crystal & symmetry & case & method & work function [eV] \\
\hline
hexagonal InZnZr4C2 & P-6m2, No. 187 & (11-20) surface plane, 5.0 Å slab & r2SCAN meta-GGA & 3.3 \\